First-principles data

Task: estimate the r²SCAN-D4/SMD//B3LYP-D4 result for the aqueous reaction of HF with B(OH)2-OSi(OH)3 (a model cluster for borosilicate glass) that breaks the B–O bond (4 additional explicit water molecules, 1 M etchant, associative pathway, not the lowest path found) (remark: this method missed its lab check).
Answer: activation free energy at 25 °C (largest rise from the reactants or any earlier minimum) 38.7 kJ/mol

Task: estimate the r²SCAN-D4/SMD//B3LYP-D4 result for the aqueous cleavage of the Ga-N bond of GaF2(H2O)-NHGa(OH)2(H2O) (a cluster model of GaN) by acid hydrolysis with H3O⁺ (3 further explicit waters, etchant at 1 mol/L, hydrolysis) (remark: this method missed its lab check; the metal has fewer neighbors than in many solids, so may react far more easily than its film; the metal may hold too few waters; ωB97M-V's barriers on metals are below measured ones; forms with a further bridge, which can be much lower, were left out).
Answer: activation free energy at 25 °C (largest rise from the reactants or any earlier minimum) 77.4 kJ/mol and log10(k_Eyring/s⁻¹) per bond at 25 °C with 1 mol/L etchant -0.8

Q: What does ωB97M-V/C-PCM//B3LYP-D4 give for the aqueous cleavage of the In-N bond of In(OH)2(H2O)-NH2 (a cluster model of InN) by acid hydrolysis with H3O⁺ (3 further explicit waters, etchant at 1 mol/L, hydrolysis) (remark: this method missed its lab check; the metal has fewer neighbors than in many solids, so may react far more easily than its film; the metal may hold too few waters; ωB97M-V's barriers on metals are below measured ones)?
A: The activation free energy at 25 °C (largest rise from the reactants or any earlier minimum) is 64.0 kJ/mol and the log10(k_Eyring/s⁻¹) per bond at 25 °C with 1 mol/L etchant is 1.6.

Task: estimate the ωB97M-V/SMD//B3LYP-D4 result for the aqueous oxidation of the Si(OH)2-Si back bond at an edge site of an H-capped Si10 cluster modelling silicon (100), by H2O2 with F⁻ (3 additional explicit waters, 1 M preassociated etchant, alternative (not the lowest) path, multistep oxidation) (remark: this method missed its lab check).
Answer: activation free energy at 25 °C (largest rise from the reactants or any earlier minimum) 62.6 kJ/mol

Task: estimate the ωB97M-V/SMD//B3LYP-D4 result for Al-N bond breaking by HF(aq) in AlN modeled as an AlCl2(H2O)-NH2 cluster (extra explicit waters: 3, etchant: 1 M, path: new group binds to the metal first) (remark: this method missed its lab check; the metal has fewer neighbors than in many solids, so may react far more easily than its film; the metal may hold too few waters; ωB97M-V's barriers on metals are below measured ones).
Answer: activation free energy at 25 °C (largest rise from the reactants or any earlier minimum) 57.4 kJ/mol and log10(k_Eyring/s⁻¹) per bond at 25 °C with 1 mol/L etchant 2.7

Q: What does PBE0-D3(BJ)/SMD//B3LYP-D4 give for the aqueous cleavage of the Si-Si bond of SiH(OSiH3)2-SiH3 (a cluster model of silicon's native oxide) by water (helped by NH3) (3 further explicit waters, etchant at 1 mol/L, an alternative to the lowest path found, associative path) (remark: this method missed its lab check)?
A: The activation free energy at 25 °C (largest rise from the reactants or any earlier minimum) is 52.5 kJ/mol.

Task: estimate the r²SCAN-D4/SMD//B3LYP-D4 result for the aqueous oxidation of the Si-Si bond of Si(OH)3-Si(SiH3)2GeH3 (a cluster model of SiGe) by H2O2 (3 further explicit waters, etchant at 1 mol/L, an alternative to the lowest path found, multistep oxidation) (remark: this method missed its lab check).
Answer: activation free energy at 25 °C (largest rise from the reactants or any earlier minimum) 57.6 kJ/mol

Task: estimate the r²SCAN-D4/SMD//B3LYP-D4 result for the water-mediated scission of the Si–O bond in the silicon model cluster SiH2(SiH3)–OH in the aqueous phase (in neat water with 3 additional explicit waters, associative route) (remark: this method missed its lab check).
Answer: activation free energy at 25 °C (largest rise from the reactants or any earlier minimum) 81.9 kJ/mol and lg(k/s⁻¹) per bond from Eyring theory in pure H2O at 25 °C -1.6

Q: What does r²SCAN-D4/SMD//B3LYP-D4 give for Si(GeH3)3-H + NH2O⁻ (aqueous Si-H cleavage, SiGe cluster model) (3 additional explicit water molecules, 1 M etchant, associative pathway, not the lowest path found) (remark: this method missed its lab check; the vibrations don't confirm a saddle)?
A: The activation free energy at 25 °C (largest rise from the reactants or any earlier minimum) is 64.9 kJ/mol.

Q: What does ωB97M-V/SMD//B3LYP-D4 give for the wet-etch step in which HF in water breaks the Ge-O bond of Ge(OH)3-OSiH3 (cluster model of the oxide formed on SiGe) (4 additional explicit water molecules, 1 M etchant, associative pathway, not the lowest path found) (remark: this method missed its lab check)?
A: The activation free energy at 25 °C (largest rise from the reactants or any earlier minimum) is 38.9 kJ/mol.

Task: estimate the ωB97M-V/C-PCM//B3LYP-D4 result for the aqueous cleavage of the Sn-O bond of SnF3-OSi(OH)3 (a cluster model of a silicate of Sn) by water (3 further explicit waters, in pure water, hydrolysis) (remark: this method missed its lab check; the metal has fewer neighbors than in many solids, so may react far more easily than its film; the metal may hold too few waters; ωB97M-V's barriers on metals are below measured ones; forms with a further bridge, which can be much lower, were left out).
Answer: activation free energy at 25 °C (largest rise from the reactants or any earlier minimum) 61.6 kJ/mol and lg(k/s⁻¹) per bond from Eyring theory in pure H2O at 25 °C 2.0

Task: estimate the ωB97M-V/C-PCM//B3LYP-D4 result for the aqueous oxidation of the Si-P bond of SiH2(OH)-PH2 (a cluster model of phosphorus-doped silicon) by H2O2 (3 further explicit waters, etchant at 1 mol/L, a second alternative to the lowest path found, multistep oxidation) (remark: this method missed its lab check; probably too high, as this functional overestimates saddles with a long O-O bond).
Answer: activation free energy at 25 °C (largest rise from the reactants or any earlier minimum) 122.6 kJ/mol

Task: estimate the LC-ωPBE-D3(BJ)/SMD//B3LYP-D4 result for aqueous Ge-Si oxidation by CH3CO3H (SiGe cluster model: Ge(SiH3)(OH)F-SiH3) (3 additional explicit water molecules, 1 M etchant, stepwise oxidation) (remark: this method missed its lab check; ωB97M-V's barriers for Ge and SiGe are far above those from measured etch rates).
Answer: activation free energy at 25 °C (largest rise from the reactants or any earlier minimum) 82.9 kJ/mol and log10(k_Eyring/s⁻¹) per bond at 25 °C with 1 mol/L etchant -1.7

Q: What does ωB97M-V/C-PCM//B3LYP-D4 give for the reaction of F⁻ in water that breaks the Si-O bond of Si(C2H5)(CH3)2-OSiH3 (cluster model of a silylated oxide or low-k film) (1 M etchant, 3 more waters treated explicitly, associative channel) (remark: this method missed its lab check)?
A: The activation free energy at 25 °C (largest rise from the reactants or any earlier minimum) is 88.3 kJ/mol and the log10(k_Eyring/s⁻¹) per bond at 25 °C with 1 mol/L etchant is -2.7.

Q: What does ωB97M-V/C-PCM//B3LYP-D4 give for the aqueous cleavage of the B-O bond of B(OH)2-OPO(OH)2 (a cluster model of borophosphosilicate glass) by H3PO4 (1 M etchant, 3 more waters treated explicitly, associative channel) (remark: this method missed its lab check; a lower path may exist)?
A: The activation free energy at 25 °C (largest rise from the reactants or any earlier minimum) is 27.3 kJ/mol and the log10(k_Eyring/s⁻¹) per bond at 25 °C with 1 mol/L etchant is 8.0.

Q: What does PBE0-D3(BJ)/SMD//B3LYP-D4 give for aqueous-phase Si–C scission by H3PO4 in the SiF3-CH2SiH3 cluster model of SiC or SiCO (1 M etchant, 3 more waters treated explicitly, associative channel) (remark: this method missed its lab check)?
A: The activation free energy at 25 °C (largest rise from the reactants or any earlier minimum) is 148.6 kJ/mol and the log10(k_Eyring/s⁻¹) per bond at 25 °C with 1 mol/L etchant is -13.2.

Task: estimate the ωB97M-V/SMD//B3LYP-D4 result for Ge-O bond breaking by HF(aq) in GeO2 modeled as a Ge(OH)3-OGe(OH)3 cluster (1 M etchant, 4 more waters treated explicitly, associative channel) (remark: this method missed its lab check).
Answer: largest free energy barrier at 25 °C measured from the reactants or any preceding on- or off-pathway minimum 35.7 kJ/mol, log10(k_Eyring/s⁻¹) per bond at 25 °C with 1 mol/L etchant 6.5 and log10 k_Eyring (second order, per bond, k in L mol⁻¹ s⁻¹, dilute limit, 25 °C) 6.8

Q: What does r²SCAN-D4/SMD//B3LYP-D4 give for Zn-Se bond breaking by HBr(aq) in ZnSe modeled as a Zn(OH)(H2O)2-SeH cluster (route starting with metal binding of the new group, in 1 M pre-associated etchant with 3 extra explicit solvent waters) (remark: this method missed its lab check; the metal has fewer neighbors than in many solids, so may react far more easily than its film; the metal may hold too few waters; ωB97M-V's barriers on metals are below measured ones)?
A: The activation free energy at 25 °C (largest rise from the reactants or any earlier minimum) is 52.9 kJ/mol and the log10 of the Eyring rate constant per bond (s⁻¹) at 25 °C and 1 M preassociated etchant is 3.5.

Q: What does ωB97M-V/C-PCM//B3LYP-D4 give for water-induced Si–Si bond scission in the Si(SiH3)F2-SiH3 cluster model of silicon in aqueous solution (4 additional explicit water molecules, pure water, associative pathway, not the lowest one found) (remark: this method missed its lab check)?
A: The activation free energy at 25 °C (largest rise from the reactants or any earlier minimum) is 97.1 kJ/mol.

Q: What does ωB97M-V/SMD//B3LYP-D4 give for the NH3-promoted aqueous-phase hydrolysis of the W-O linkage in the WO2(OH)-OWO2OH cluster representing WO3 (hydrolytic pathway, 1 M etchant, 3 added explicit waters) (remark: this method missed its lab check; the vibrations don't confirm a saddle; the metal has fewer neighbors than in many solids, so may react far more easily than its film; the metal may hold too few waters; ωB97M-V's barriers on metals are below measured ones; forms with a further bridge, which can be much lower, were left out)?
A: The activation free energy at 25 °C (largest rise from the reactants or any earlier minimum) is 44.1 kJ/mol and the log10(k_Eyring/s⁻¹) per bond at 25 °C with 1 mol/L etchant is 5.1.

Task: estimate the LC-ωPBE-D3(BJ)/SMD//B3LYP-D4 result for the Si–O cleavage reaction Si(OSiH3)(CH3)2–OSiH3 + HF2⁻ + NH4⁺ in water (cluster model of low-κ OSG) (3 extra explicit H2O, [preassociated etchant] = 1 M, associative mechanism) (remark: this method missed its lab check).
Answer: activation free energy at 25 °C (largest rise from the reactants or any earlier minimum) 82.9 kJ/mol and log10 of the Eyring rate constant per bond (s⁻¹) at 25 °C and 1 M preassociated etchant -1.7

Q: What does ωB97M-V/C-PCM//B3LYP-D4 give for Ga–N bond cleavage in Ga(OH)2(H2O)-NHGa(OH)2(H2O) (a cluster model of GaN) by HF together with H3O⁺ in aqueous solution (route starting with metal binding of the new group, in 1 M pre-associated etchant with 3 extra explicit solvent waters) (remark: this method missed its lab check; rough, as its top isn't a saddle; the metal has fewer neighbors than in many solids, so may react far more easily than its film; the metal may hold too few waters; ωB97M-V's barriers on metals are below measured ones; forms with a further bridge, which can be much lower, were left out)?
A: The activation free energy at 25 °C (largest rise from the reactants or any earlier minimum) is 63.9 kJ/mol and the log10 of the Eyring rate constant per bond (s⁻¹) at 25 °C and 1 M preassociated etchant is 1.6.

Task: estimate the PBE0-D3(BJ)/SMD//B3LYP-D4 result for the aqueous cleavage of the Ge-O bond of Ge(OH)3-OSiH3 (a cluster model of SiGe's oxide) by water (1 further explicit water, in pure water, associative path) (remark: this method missed its lab check).
Answer: activation free energy at 25 °C (largest rise from the reactants or any earlier minimum) 76.6 kJ/mol and lg(k/s⁻¹) per bond from Eyring theory in pure H2O at 25 °C -0.6

Task: estimate the PBE0-D3(BJ)/SMD//B3LYP-D4 result for the aqueous oxidation of the Si-H bond of Si-H on the dimer of a nine-atom cage cut from Si(100) and capped with H (a cluster model of silicon) by peracetic acid with HF (3 additional explicit water molecules, 1 M preassociated etchant, single-step oxidation) (remark: this method missed its lab check; another saddle is lower in this method).
Answer: activation free energy at 25 °C (largest rise from the reactants or any earlier minimum) 112.2 kJ/mol and log10 of the Eyring rate constant per bond (s⁻¹) at 25 °C and 1 M preassociated etchant -6.9